DFT results

PtNa2H4 (space group I4/mmm); r²SCAN; computed bandgap: 2.6 eV
Li3FeN2 (lithium nitridoferrate(III)) (space group Ibam); r²SCAN; computed bandgap: 1.7 eV